Simulation summary

## CaNi4Au8 (C2/m), neutral point defect Ca_Ni, 26-atom cell
HSE06 hybrid DFT results
D(E) averaged from about 0.4 eV below to about 0.4 eV above EF: 0.367 states/eV per atom

## ScZr2Zn3 (P4/mmm), (101) surface, 12.4 Å film
DFT (PBEsol) results
surface energy: 1.9 J/m2

## Y3Sn7 (Cmmm)
DFT-LDA results
remark: doubtful: it includes the strain energy of another functional's geometry
heat of formation: -0.6 eV per atom

## NbTi2C3 (P-3m1), neutral H interstitial, 24-atom cell
HSE06 hybrid DFT results
D(E) averaged from about 0.4 eV below to about 0.4 eV above EF: 0.205 states/eV per atom

## CaPd4Bi2 (P4_2/mnm), point defect Sr_Ca, 1 in 4
r2SCAN meta-GGA results
ΔE_sub: -0.2 eV

## A15 Nb3Pt, point defect Rh_Pt, 1 in 8
r2SCAN meta-GGA results
D(E) averaged from about 0.4 eV below to about 0.4 eV above EF: 1.038 states/eV per atom

## GaAl4P2As3 (I-4m2), (100) surface, 5.9 Å film
r2SCAN meta-GGA results
E_vac − E_VBM: 5.7 eV

## Ca2Au3InGa4 (P-4m2), point defect Cd_Ga (site 1 of 3), 25% Cd
MS2 results
D(E) averaged from about 0.4 eV below to about 0.4 eV above EF: 0.401 states/eV per atom

## YPd2Sb (P63/mmc)
r²SCAN+SOC results
remark: doubtful: it includes the strain energy of another functional's geometry
heat of formation: -0.9 eV per atom

## Mo2CoNi2Si4 (P-3m1)
optPBE-vdW results
D(E) averaged from about 0.2 eV below to about 0.2 eV above EF: 0.980 states/eV per atom

## BaSrSi (F-43m), (110) surface, 13.6 Å film
HSE06 hybrid DFT results
electron affinity χ: 2.5 eV

## MgMnAu14 (P4/mmm), neutral point defect Mg_Au (site 2 of 5), 32-atom cell, from the pure elements
r2SCAN meta-GGA results
E_form: -1.5 eV

## Ti3CuZn2 (P4/mmm)
r2SCAN meta-GGA results
heat of formation: -0.2 eV per atom

## YbTaO4 (P2/c), (010) surface, 5.3 Å film
SevenNet-0+D3(BJ) (machine-learned potential) results
surface energy: 0.7 J/m2

## Ba3Cu2O5 (Immm), (010) surface, 4.0 Å film
BEEF-vdW results
electron affinity χ: 3.4 eV

## La3CuSiS7 (P6_3), point defect As_S (site 3 of 3), 1 in 28
vdW-DF2 results
net spin magnetization integrated over the cell: 1.006 Bohr magnetons
largest local spin magnetic moment μ_spin: 0.266 Bohr magnetons

## Y3Ru4Bi (C2/m)
PBEsol+DMFT results
largest screened d-shell local moment in the paramagnetic phase: 0.081 Bohr magnetons
largest instantaneous d-shell magnetic moment: 1.446 Bohr magnetons
m*/m_band: 1.126

## Na2AgTlF6 (R3), neutral Tl interstitial, 30-atom cell
HSE06 hybrid DFT results
calculated largest gap near EF: 1.072 eV
calculated HOMO-LUMO gap: 0.799 eV

## Fr3TeSe (P3), neutral point defect Se_Te (site 1 of 2), 30-atom cell, from the pure elements
HSE06 hybrid DFT results
remark: doubtful: it includes the strain energy of another functional's geometry
E_form: 0.1 eV

## Ge4Si3 (I-4m2), neutral point defect Vac_Ge (site 5 of 5), 70-atom cell, Si-rich
HSE06 hybrid DFT results
remark: doubtful: it includes the strain energy of another functional's geometry
E_form: 3.1 eV

## Pt5Zn2Al (Pbam), (100) surface, 5.4 Å film
DFT (PBEsol) results
surface energy: 2.1 J/m2

## CoSe (R-3m), sheet, 1 layer
r2SCAN meta-GGA results
WF: 4.5 eV

## In5Ga3As4Sb4 (P1), neutral point defect Ga_In (site 2 of 5), 32-atom cell
r2SCAN meta-GGA results
average displacement of first-nearest-neighbor atoms away from the defect site: -0.120 Å
maximum atomic displacement in the host lattice: 0.130 Å

## Mg4Cd3Hg3S2Se8 (Pm)
DFT (PBEsol) results
heat of formation: -0.7 eV per atom

## HfTa2WC4 (P2/m)
DFT (PBEsol) results
volume: 11 A^3/atom

## Cu2MoBr6 (R-3), sheet, 1 layer
r²SCAN+D3(BJ) results
cleaving energy: 0.3 J/m2

## Ca3Ag2Al7 (R-3m), neutral point defect Vac_Ca (20-fold site), 48-atom cell
HSE06 hybrid DFT results
D(E) averaged from about 0.4 eV below to about 0.4 eV above EF: 0.335 states/eV per atom

## Sr2MgS3 (P-3m1), (10-10) surface, 14.0 Å film
HSE06 hybrid DFT results
calculated minimum vertical band gap: 2.650 eV

## Pt5S4Se6 (P-3m1)
r²SCAN+D3(BJ) results
unit-cell parameter a: 3.651 Å
c: 26.15 Å

## SrIn6Ga2 (P4/mmm), point defect Al_Ga, 1 in 8
r2SCAN meta-GGA results
D(E) averaged from about 0.4 eV below to about 0.4 eV above EF: 0.412 states/eV per atom

## Cs3TeO3F3 (R3), S substituting for O, 1 in 9
HSE06 hybrid DFT results
ΔE_sub: 1.7 eV

## IrBi2 (C2/m), (001) surface, 11.4 Å film
DFT (PBEsol) results
⟨dNN⟩: 2.732 Å
slab thickness between the outermost nuclei: 9.689 Å
minimum nearest-neighbour distance: 2.679 Å